First-principles data

HSE run on Sr₂V₃O₉ (space group Cc) finished: calculated band gap = 3.13 eV
the Boltzmann equation for a metal (on r2SCAN's electron-phonon coupling, with PBEsol's spin-orbit correction) run on Hf₂TiN (space group Immm) finished: mean free path of electrons at 300 K = 6.2 nm, phonon-limited resistivity at 300 K = 29.11 μΩ cm, resistivity at 300 K of a square wire 8 nm wide in r2SCAN, with any correction for spin-orbit coupling = 25.0 μΩ cm, Drude lifetime of the electrons at 300 K in r2SCAN, with any correction for spin-orbit coupling = 12.9 fs, ratio of the highest to the lowest resistivity by direction in r2SCAN, with any correction for spin-orbit coupling = 2.65, phonon-limited resistivity at 300 K along the best direction in r2SCAN, with any correction for spin-orbit coupling = 17.56 μΩ cm
r2SCAN, with independent particles run on MgZr₃N₄ (space group I4/mmm) finished: film's extinction coefficient k at 365 nm = 0.59, film's refractive index n at 365 nm = 2.16
r2SCAN+rVV10 run on Mg₂ZnS₃ (space group Cc) finished: net magnetic moment = 0.00 μB per atom
HSE run on C₄H₇AsO₂S₂ (space group P2₁2₁2₁) finished: calculated least direct gap = 4.58 eV, calculated band gap with spin-orbit coupling = 4.56 eV
HSE run on Cu₂HgSnTe₂S₂ (space group C2) finished: calculated band gap = 0.56 eV
r²SCAN run on CuPN₂ (space group I4̄2d) finished: bulk modulus = 222 GPa
r2SCAN+rVV10 run on La₄ZnTe₃ (space group Cmmm) finished: bulk modulus = 56 GPa